Calculated properties

crystal & symmetry & case & method & remark & ΔE_sub [eV] \\
\hline
Mg3RuO6 & R-3 & Mn substituting for Ru (site 2 of 2), 1 in 4 & HSE06 & doubtful: it includes the strain energy of another functional's geometry & 0.01 \\
MoRh3Al2 & No. 123 & Cu_Rh defect (13-fold site), 1 out of 12 & HSE06 & - & 1.81 \\
KH3O2 & No. 14 & Ba_K defect, 1 out of 8 & HSE06 & doubtful: the cell isn't fully relaxed & 1.01 \\
Rh2PdSb & No. 139 & Pt_Rh defect, 1 out of 16 & r2SCAN+rVV10 & - & 0.04 \\
D022 NbAl3 & - & Rh_Nb defect, 1 out of 9 & AM05 & doubtful: it includes the strain energy of another functional's geometry & 0.36 \\
orthorhombic MgSiN2 & No. 33 & F_N defect (site 2 of 2), 1 out of 16 & GGA-PBEsol & - & 0.96 \\
Ga3AlP2As2 & Amm2 & Sb substituting for As, 1 in 8 & PET-OMAD-S (machine-learned potential) & - & 0.73 \\
LaZnIn & P63mc & Ag substituting for Zn, 1 in 8 & r²SCAN & - & 0.39 \\
Pt2BiTe3 & No. 164 & Sn_Bi defect, 1 out of 6 & GGA-PBEsol & - & -0.21 \\
Cu3AsS4 & No. 121 & Cd_As defect, 1 out of 4 & r²SCAN & - & -0.37 \\
Sc4As3Se & No. 65 & Te_Se defect, 1 out of 4 & HSE06 & - & 1.22 \\
laitakarite (Bi4Se3) & No. 166 & Sc_Bi defect (6-fold site), 1 out of 16 & SCAN+rVV10 & - & -3.51 \\
Cu6ZnO8 & No. 139 & Se_O defect, 1 out of 16 & GGA-PBEsol & - & 2.48 \\
WMo3Se4Te4 & Pmm2 & Ta substituting for Mo (site 3 of 3), 1 in 6 & PET-OMat-S (machine-learned potential) & doubtful: it includes the strain energy of another functional's geometry & -0.27 \\
ε-Fe5Al8 & - & Sb_Al defect (12-fold site), 1 out of 16 & HSE06 & doubtful: it includes the strain energy of another functional's geometry & 1.69 \\
In2Al2PSb3 & No. 1 & Si_Sb defect (site 1 of 3), 1 out of 12 & HSE06 & - & 1.58 \\
SrCaAl4O8 & No. 44 & N_O defect (site 1 of 3), 1 out of 24 & SevenNet-0 (machine-learned potential) & - & 5.26 \\
Zr5Te6 & No. 164 & I_Te defect (site 1 of 3), 1 out of 18 & PET-MAD-S 1.6 (machine-learned potential) & - & 0.57 \\
Mg3Au2Zn4 & C2/m & Cd substituting for Zn (next to 2 Au, 6 Mg and 2 Zn), 1 in 16 & vdW-DF3-opt1 & doubtful: it includes the strain energy of another functional's geometry & 0.14 \\
CaMg14Hf & No. 187 & Sn_Mg defect (next to 2 Ca and 10 Mg), 1 out of 28 & GGA-PBEsol & - & -0.96 \\
MgAl2GeN4 & Pm & S substituting for N (next to 1 Al, 1 Ge and 2 Mg), 1 in 16 & GGA-PBEsol & - & 2.57 \\
Mn5Si3-type Zr5Si3 & P63/mcm & Ga substituting for Si, 1 in 12 & r2SCAN+rVV10+SOC & doubtful: it includes the strain energy of another functional's geometry & 0.67 \\
BC8 Si & - & W_Si defect, 1 out of 64 & SevenNet-l3i5 (machine-learned potential) & - & 0.97 \\
Ca2CoC2N2 & No. 15 & Mn_Co defect, 1 out of 4 & r²SCAN & - & -0.56 \\
ZnTe & No. 181 & Be_Zn defect, 1 out of 12 & r²SCAN & - & 0.50 \\
Sc8C3NS3 & No. 166 & Hf_Sc defect (6-fold site), 1 out of 16 & PET-OMat-S (machine-learned potential) & - & -0.19 \\
stannite-type Cu2CdGeTe4 & - & Pt_Cu defect, 1 out of 8 & r2SCAN+rVV10 & doubtful: it includes the strain energy of another functional's geometry & 0.68 \\
NiIn2Te4 & No. 82 & Sb_Te defect, 1 out of 20 & GGA-PBEsol & - & 0.49 \\
HfGe2 & No. 15 & Si_Ge defect (8-fold site), 1 out of 20 & PET-OMat-S (machine-learned potential) & - & -0.02 \\
NiCu2Al2 & No. 166 & Li_Ni defect, 1 out of 7 & r2SCAN+rVV10 & doubtful: it includes the strain energy of another functional's geometry & -0.24 \\
SrSnSeTe & No. 25 & La_Sr defect, 1 out of 8 & HSE06 & doubtful: it includes the strain energy of another functional's geometry & 0.27 \\
V3B2 & No. 127 & Cd_V defect (12-fold site), 1 out of 18 & LDA & doubtful: it includes the strain energy of another functional's geometry & 3.14 \\